With r2SCANh, we obtain for c-boron nitride a ΔEf of -1.35 eV per atom. In the lab, it shows a formation enthalpy of -266.8 kJ/mol (cubic (c-BN), 298 K, fluorine combustion calorimetry).